Calculated properties

At the DFT (r2SCAN) level, CrCoNi14 (space group Amm2) shows a nearest neighbours (Co–Ni) of 2.44 Å, a nearest neighbours (Ni–Ni) of 2.46 Å and a nearest neighbours (Cr–Ni) of 2.47 Å.

According to r2SCAN+rVV10, La2MgN (space group R3m) has a nearest neighbours (La–N) of 2.54 Å and a nearest neighbours (Mg–Mg) of 3.66 Å.

At the r2SCAN+rVV10 level, YbBi2O4 (space group P21/m) shows a nearest neighbours (Bi–O) of 2.12 Å and a nearest neighbours (Yb–O) of 2.29 Å.

According to DFT (r2SCAN), Cu4AuSi (space group Imma) has a nearest neighbours (Cu–Si) of 2.43 Å and a nearest neighbours (Cu–Au) of 2.65 Å.

At the DFT (r2SCAN) level, Li2PrNpO2Se2 (space group P4mm) shows a nearest neighbours (Np–O) of 2.34 Å, a nearest neighbours (Pr–O) of 2.37 Å and a nearest neighbours (Li–Se) of 2.52 Å.

According to r2SCAN+rVV10, C4H7NO5 (space group P212121) has a nearest neighbours (H–O) of 0.98 Å, a nearest neighbours (H–N) of 1.01 Å, a nearest neighbours (C–H) of 1.10 Å and a nearest neighbours (C–O) of 1.22 Å.

At the DFT (r2SCAN) level, TaMoC (space group C2/m) shows a nearest neighbours (Mo–C) of 2.12 Å and a nearest neighbours (Ta–C) of 2.14 Å.

At the r2SCAN+U level, GaNpSn2Br8 (space group P2/m) shows a nearest neighbours (Sn–Br) of 2.88 Å, a nearest neighbours (Np–Br) of 2.91 Å and a nearest neighbours (Ga–Br) of 3.06 Å.

At the DFT (r2SCAN) level, MgFe3C (space group R-3m) shows a nearest neighbours (Fe–C) of 1.95 Å and a nearest neighbours (Mg–Fe) of 2.70 Å.

At the r2SCAN+rVV10 level, ordered Rb0.2K0.8At (space group Immm) shows a nearest neighbours (K–At) of 3.58 Å and a nearest neighbours (Rb–At) of 3.62 Å.

According to DFT (r2SCAN), Y2SiP (space group Cmcm) has a nearest neighbours (Si–Si) of 2.53 Å and a nearest neighbours (Y–P) of 2.70 Å.

At the DFT (r2SCAN) level, RbMnZnH6 (space group P-6m2) shows a nearest neighbours (Mn–H) of 1.62 Å, a nearest neighbours (Zn–H) of 1.84 Å and a nearest neighbours (Rb–H) of 2.89 Å.

At the DFT (r2SCAN) level, MgCu2-type SrPt2 shows a nearest neighbours (Pt–Pt) of 2.77 Å and a nearest neighbours (Sr–Pt) of 3.24 Å.

At the DFT (r2SCAN) level, MgFeRh4Ga2 (space group P4/mmm) shows a nearest neighbours (Fe–Rh) of 2.58 Å, a nearest neighbours (Rh–Ga) of 2.58 Å and a nearest neighbours (Mg–Rh) of 2.63 Å.

At the DFT (r2SCAN) level, CaAlTaO5 (space group P21/c) shows a nearest neighbours (Al–O) of 1.75 Å, a nearest neighbours (Ta–O) of 1.96 Å and a nearest neighbours (Ca–O) of 2.31 Å.

At the DFT (r2SCAN) level, Fe3Ni13 (space group Amm2) shows a nearest neighbours (Fe–Ni) of 2.42 Å and a nearest neighbours (Ni–Ni) of 2.46 Å.

According to r2SCAN+U, CoGa2TeO8 (space group Cmmm) has a nearest neighbours (Co–O) of 1.83 Å, a nearest neighbours (Te–O) of 1.91 Å and a nearest neighbours (Ga–O) of 1.92 Å.

According to r2SCAN+rVV10, TlErSe2 (space group R-3m) has a nearest neighbours (Er–Se) of 2.84 Å and a nearest neighbours (Tl–Se) of 3.28 Å.

At the r2SCAN+U level, CsNaNpI6 (space group P-31c) shows a nearest neighbours (Np–I) of 3.01 Å, a nearest neighbours (Na–I) of 3.20 Å and a nearest neighbours (Cs–I) of 3.87 Å.

At the r2SCAN+rVV10 level, LiAgCu2Br4 (space group I-42m) shows a nearest neighbours (Cu–Br) of 2.44 Å, a nearest neighbours (Li–Br) of 2.49 Å and a nearest neighbours (Ag–Br) of 2.67 Å.

According to r2SCAN+U, Cs2TlUCl6 (space group Pmmn) has a nearest neighbours (U–Cl) of 2.74 Å, a nearest neighbours (Tl–Cl) of 3.11 Å and a nearest neighbours (Cs–Cl) of 3.52 Å.

According to DFT (r2SCAN), YRh2B (space group Cmcm) has a nearest neighbours (Rh–B) of 2.07 Å and a nearest neighbours (Y–Rh) of 2.87 Å.

At the DFT (r2SCAN) level, Ba7Ag(BO3)6 (space group P-1) shows a nearest neighbours (B–O) of 1.36 Å, a nearest neighbours (Ag–O) of 2.08 Å and a nearest neighbours (Ba–O) of 2.64 Å.

At the DFT (r2SCAN) level, Hf10Ga3Sb3 (space group P-62m) shows a nearest neighbours (Hf–Hf) of 2.73 Å, a nearest neighbours (Hf–Ga) of 2.79 Å and a nearest neighbours (Hf–Sb) of 2.84 Å.

At the DFT (r2SCAN) level, Li2BeSiSe4 (space group I-4) shows a nearest neighbours (Be–Se) of 2.24 Å, a nearest neighbours (Si–Se) of 2.28 Å and a nearest neighbours (Li–Se) of 2.54 Å.

At the DFT (r2SCAN) level, ZrGa2Al6 (space group C2/m) shows a nearest neighbours (Ga–Al) of 2.70 Å, a nearest neighbours (Al–Al) of 2.72 Å and a nearest neighbours (Zr–Ga) of 2.86 Å.

According to r2SCAN+rVV10, Cs3LaCe2Te6 (space group C2/m) has a nearest neighbours (Ce–Te) of 3.22 Å, a nearest neighbours (La–Te) of 3.24 Å and a nearest neighbours (Cs–Te) of 3.80 Å.

At the DFT (r2SCAN) level, Ca5Rh2Bi (space group I4/mcm) shows a nearest neighbours (Rh–Rh) of 2.64 Å, a nearest neighbours (Ca–Rh) of 2.97 Å and a nearest neighbours (Ca–Bi) of 3.38 Å.

According to DFT (r2SCAN), TiRh (space group Cmcm) has a nearest neighbours (Ti–Rh) of 2.51 Å.

According to DFT (r2SCAN), MgS (space group R3m) has a nearest neighbours (Mg–S) of 2.45 Å.

According to DFT (r2SCAN), Tl3B3Se10 (space group P-1) has a nearest neighbours (B–Se) of 2.04 Å and a nearest neighbours (Tl–Se) of 3.23 Å.

According to DFT (r2SCAN), Cs4YF7 (space group C2/m) has a nearest neighbours (Y–F) of 2.15 Å and a nearest neighbours (Cs–F) of 2.87 Å.